Calculated properties

At the MACE-MPA-0 (machine-learned potential) level, Al2LaYO6 in No. 148 (superlattice with 2/2 periodicity) shows a mean atomic volume of 11 Å^3/atom.
At the BLYP level, ordered InAl0.5Ga0.5NAs in No. 25 (superlattice with 1/1 periodicity) shows a mean atomic volume of 20 Å^3/atom.
At the PBE level, In2AlSb3 in P3m1 shows a mean atomic volume of 34 Å^3/atom.
At the LDA level, CuNiInSb in P21 (2 + 2 superlattice) shows a mean atomic volume of 17 Å^3/atom.
At the LDA level, CoNiGe4 in No. 166 shows a mean atomic volume of 14 Å^3/atom.
According to r2SCAN, Mg3Zn3SSe5 in No. 8 (superlattice with 1/1 periodicity) has a mean atomic volume of 24 Å^3/atom.
According to rev-vdW-DF2, WMoSe2TeS in P3m1 (2 + 2 superlattice) has a mean atomic volume of 21 Å^3/atom.
At the AM05 level, zinc-blende GaSb in F-43m shows a mean atomic volume of 29 Å^3/atom.